Simulation summary

| Compound | Symmetry | System | Method | Result |
|---|---|---|---|---|
| CdCN2 | R-3m | gap: own, wavelength: 589, thickness: 500 | r2SCAN+rVV10 with independent particles and r2SCAN+rVV10's gap, at 589 nm | real part of the refractive index at 589 nm (provided the direct gap exceeds the photon energy) 2.20; double refraction at 589 nm (if that is longer than the direct-gap wavelength) 0.860 |
| AgMgGaTe3 | C222_1, no. 20 | temperature: 300 | r2SCAN+rVV10 | phonon thermal conductivity κ_ph in the direction where it is highest, from the Boltzmann equation with r2SCAN at 300 K 2.01 W/m·K; mean κ_lat at 300 K with no phonon–isotope scattering (r2SCAN phonon BTE) 1.79 W/m·K; 4-phonon to total scattering rate ratio for heat-carrying modes (phonon BTE, r2SCAN, 300 K) 21.9 %; mean free path above which phonons carry half of the heat at 300 K (Boltzmann transport, r²SCAN) 73.0 nm; phononic thermal conductivity κ_ph parallel to the crystallographic a axis at 300 K from the BTE at the r2SCAN level 1.40 W/m·K; b-axis κ_l at T = 300 K obtained by solving the BTE with the r²SCAN functional 1.90 W/m·K |
| Ru2VSi | Fm-3m, no. 225 | - | DFT (r2SCAN) | computed energy gap 0.00 eV |
| Y3Mg2Zn9 | Immm, no. 71 | - | Meep, on r2SCAN+rVV10 | extinction ratio of the wire-grid polariser at a wavelength of 365 nm 24.4 dB; wire-grid transmission for the passed polarisation at 365 nm 66 % |
| LiSrGa4 | P6/mmm, no. 191 | - | DFT (r2SCAN) | G-modulus 25 GPa; E-modulus 63 GPa |
| MgAlCrS4 | Imma, no. 74 | - | r2SCAN+rVV10 | G-modulus 38 GPa; E-modulus 100 GPa |
| InGeTe3 | P-31m, no. 162 | - | DFT (r2SCAN) | computed Kane energy at the minimum direct band gap 0.03 eV |
| HfS | Fm-3m, no. 225 | - | DFT (r2SCAN) | magnetization M 0.00 μB per atom |